First-principles data

[GGA-PBEsol] interstitial oxygen in an a-HfO2 stack contacted on both sides by TaN(001) electrodes, distance to the outermost electrode plane 1.9 Å, interface 2, sheet density 8.0×10¹³ cm⁻² (remark: one site in one model): number of Bader electrons that the electrode gains from the defect = -1.04, Bader charge of the O atom = -1.27 e
[GGA-PBEsol] Al at Hf's lattice site in an m-HfO2(010) stack between TiN(001) electrodes, within the monoclinic HfO2 layer, d = 3.3 Å from the electrode's outermost plane, interface 1, 7 O neighbours, 9.4×10¹³ cm^-2 (remark: one site in one model): number of Bader electrons that the electrode gains from the defect = -0.46, Bader charge of the Al atom = 2.54 e
[LAK] an O vacancy in a stack of amorphous Al2O3 between Mo(110) electrodes, 2.5 Å from the electrode's outer plane at interface 2, at a site bonded to 2 Al + 1 Mo, 8.9×10¹³ per cm² (remark: one site in one model; unstable Bader basins): number of Bader electrons that the electrode gains from the defect = 0.35
[GGA-PBEsol] N on O's site in a stack of amorphous HfO2 between W(110) electrodes with 6.2 more O per nm², 1.3 Å from the electrode's outer plane at interface 1, at a site bonded to 1 Hf + 2 W, 8.8×10¹³ per cm² (remark: one site in one model): number of Bader electrons that the electrode gains from the defect = -0.32, Bader charge of the N atom = -1.46 e
[GGA-PBEsol] Al_Hf in the Ti3AlC(001)/a-HfO2/Ti3AlC(001) stack, site coordinated to 1 Al and 5 O, 2.9 Å from the electrode's surface plane at interface 1, 7.2×10¹³ cm⁻² (remark: one site in one model): number of Bader electrons that the electrode gains from the defect = -0.59, Bader charge of the Al atom = 2.52 e
[r²SCAN] Y on Al's site in a stack of amorphous Al2O3 between TiN(001) electrodes with 5.2 more O per nm², 3.6 Å from the electrode's outer plane at interface 1, in the amorphous Al2O3, at a site bonded to 1 N + 5 O, 8.6×10¹³ per cm² (remark: one site in one model; the defect moves or rebonds away from this site): number of Bader electrons that the electrode gains from the defect = -0.14, length of the Y atom's shortest bond, to O = 2.2 Å, Bader charge of the Y atom = 2.29 e